{"compound": "reaction Al(N(CH3)2)2(Me-amd)* → Al(N(CH3)2)(Me-amd)* + N(CH3)2* on Al/Cu-terminated η2-CuAl(001) (axes b < c < a)", "system": "Me-amd: N,N'-dimethylacetamidinate", "method": "RPBE//rev-vdW-DF2", "remark": "the barrier may be too low, as DFT didn't follow the whole path", "activation barrier from the adsorbed reactant [eV]": 0.88, "energy of the transition state relative to the gas-phase reactant [eV]": 0.00}
{"compound": "bare Co(0001) surface", "system": "surface Co atom (bonded to 9 Co, and to Cl and In of the adsorbate; 0.1 Å above the adsorbate-free surface's top heavy atom) beside reacted InCl3 (split into In (on Co) and 3 × Cl (on Co)), 1.19 nm⁻² coverage", "method": "RPBE ΔSCF on r²SCAN+rVV10 geometries", "remark": "its lab check passed, but had no case like this; other products may be lower; about the mean of a spin-split line", "core-level Co 2p3/2 binding-energy shift (relative to the substrate's own line) [eV]": -0.21}